According to r²SCAN, Cl at an interstitial site in niobium trialuminide (NbAl₃) (I4/mmm) (another low site, Cl next to 5 Al and 1 Nb, host Al displaced off the lattice sites, 1.43 Å from the nearest ideal Al site) has a smallest ħω of the three localized Cl modes in a rigid host lattice of 24 meV, an energy quantum of the second-highest of the three localised chlorine vibrations with the host held fixed of 38 meV and an energy of the highest of the three local vibrational modes of Cl in a frozen host lattice of 46 meV.